LaPt2 on a Si(111) substrate was studied in r²SCAN, where its interface energy equals -0.19 J/m².
Within r²SCAN, La5Si3 on an In2AsP(001) substrate is found to have an interface energy of -2.30 J/m².
Within r²SCAN, Ho on a β-Ga2O3(-201) substrate is found to have an interface energy of -7.85 J/m².
Within r²SCAN+rVV10, I-42d AgGaTe2(110) on I-42d AgAlTe2(110) is found to have a work of separation of 0.84 J/m², a shortest distance across of 2.62 Å and an interface dipole of -0.03 eV.